{"compound": "clean Ru(0001) surface", "system": "reaction [C4H9S]* + HfCp2Me2 → Me* + [C4H9S]Hf(C5H5)2Me (HfCp2Me2 = bis(cyclopentadienyl)dimethylhafnium) at a full inhibitor layer of butanethiol (bound by BuSH → C4H9S* + ½ H2; 5.7 per nm²), less one molecule per cell,, 1.57 nm² surface unit cell", "method": "rev-vdW-DF2//r2SCAN+rVV10", "remark": "not checked against measurements", "energy of the adsorbed products relative to the separated reactants [eV]": 2.62}